Calculated properties

Within r²SCAN, I4/mmm Al4Ca(100) with a flat, clean surface (p(1×1) cell) (remark: not checked against measurements) is found to have a fraction of electrons reflected into another band of 0.04.
Within ωB97M(2)//PBE0-D3(BJ), the gas-phase reaction [Cu(OiPr)]2 → 2 Cu(OiPr) (remark: not checked against measurements) is found to have a dissociation enthalpy at 298 K of 245.6 kJ/mol.
A Zn atom (bonded to 5 O at 1.96 to 2.34 Å) in In-Ga-Zn oxide (amorphous, 4:2:3 metal atomic ratio) (melt-quench model no. 2, without defects) was studied in r²SCAN with semicore states (remark: such values missed their lab check; a learned potential made the glass), where its quadrupole coupling C_Q of ⁶⁷Zn equals -13.1 MHz.
Tetrakis(dimethylamido)hafnium adsorbed on hydroxylated monoclinic HfO2(-111), with 2.3 terminal OH and 2.3 bridging OH per nm² (1.31 nm² cell, gas at 10 Pa) was studied in transition-state theory on rev-vdW-DF2//r²SCAN+rVV10 (remark: not checked against measurements), where its log10 of the equilibrium fractional coverage by the intact molecule, ignoring reactions (250 °C) equals -0.2.
Within r²SCAN, an O atom (bonded to 2 In and 1 Ga; 3.17 Å from the defect) at interstitial H (charge -1; as H on metal; nearest metals Ga at 1.7 Å, In at 2.3 Å, Ga at 2.5 Å, In at 2.8 Å and In at 3.1 Å) in amorphous In-Ga oxide (In:Ga = 1:5) (remark: not checked against measurements; a learned potential made the glass; usually not the lowest form at this charge; without the cell's charged background, about 0.2 eV higher per unit of positive charge; with the core hole its sign may differ) is found to have an initial-state O 1s binding-energy shift (relative to its element's mean in the defect-free film) of -0.34 eV and an initial-state O 1s binding-energy shift (relative to the same atom without the defect) of -0.03 eV.
the RhCl3 + CH3 → RhCl2 + CH3Cl TS (abstraction, gas phase) (doublet path, step 1 of 2) was studied in ωB97X-D3(BJ), where its Rh-Cl distance (bond that the reaction breaks) equals 2.24 Å, its Rh-Cl Mayer bond order (bond that the reaction breaks) equals 0.82, its C-Cl distance (bond that the reaction forms) equals 2.17 Å and its C-Cl Mayer bond order (bond that the reaction forms) equals 0.51.
Within r²SCAN+rVV10, the etch step *Al + *OH + HF(g) → *Al-F + H2O(g) (HF turning OH into H2O) on hydroxylated (0001) face of α-phase Al2O3 carrying 15.3 × 10¹⁴ bridging OH/cm² (lateral cell area of 1.37 nm²) is found to have a Al-F distance at the transition state (a bond that the reaction forms) of 2.63 Å, a O-H distance at the transition state (a bond that the reaction forms) of 1.00 Å, a F-H distance at the transition state (a bond that the reaction breaks) of 1.50 Å, a O-Al distance at the transition state (a bond that the reaction breaks, shorter of two) of 3.86 Å, a O-Al distance at the transition state (a bond that the reaction breaks, longer of two) of 4.27 Å and a lower bound on the transition state's imaginary frequency of 115 cm-1.
Within a collision-limit estimate on r²SCAN-D4//PBE0-D3(BJ), the gas-phase reaction InEt2(hmds) → InEt2 + hmds (hmds: bis(trimethylsilyl)amido) (remark: not checked against measurements) is found to have a log10 of an upper bound on the high-pressure rate constant in s⁻¹ (200 °C) of -14.7, a log10 of an upper bound on the high-pressure rate constant in s⁻¹ (300 °C) of -8.4 and a log10 of an upper bound on the high-pressure rate constant in s⁻¹ (400 °C) of -3.9.
gaseous AlMe2Et⁺ (doublet, cation of: ethyldimethylaluminium) was studied in ωB97X-D3(BJ), where its Hirshfeld charge on the Al atom equals 0.73 e, its Hirshfeld charge on each methyl ligand equals -0.05 e, its Hirshfeld charge on the ethyl ligand equals 0.36 e, its Hirshfeld spin population on the Al atom equals 0.13, its Hirshfeld spin population on each methyl ligand equals 0.04 and its Hirshfeld spin population on the ethyl ligand equals 0.76.
Within HSE06, an interface-adjacent O vacancy in the SiO2/4H-SiC(1-100) heterostructure (1.2 Å into the amorphous SiO2 from interface 2, at a site bonded to 2 Si, Fermi level at the VBM of 4H-SiC, against O2 molecules) (remark: one site in one model; the defect moves or rebonds away from this site; not checked against measurements) is found to have a formation energy (charge -1) of 8.39 eV and a formation energy (charge -2) of 10.78 eV.
Within B3LYP-D4/C-PCM, the first intermediate in the aqueous cleavage of the Si-O bond of Si(OH)F2-OSiH3 (a cluster model of SiO2) by HF2⁻ with NH4⁺ (3 further explicit waters, etchant at 1 mol/L, its parts already together, associative path; at this point: adduct) is found to have a Si-O distance (bond to the leaving group) of 1.669 Å.
N on O's site in amorphous Ga-Zn oxide (Ga:Zn = 2:1) (at an O site originally bonded to Ga at 1.94 Å, Zn at 1.97 Å, Zn at 1.98 Å, Ga at 2.13 Å) was studied in DD-PBE0 (remark: a learned potential made the glass; not checked against measurements, and a related check on crystals missed; one site in one model), where its transition level below conduction band (+1/-1) equals 2.50 eV and its transition level above valence band (+1/-1) equals 1.93 eV.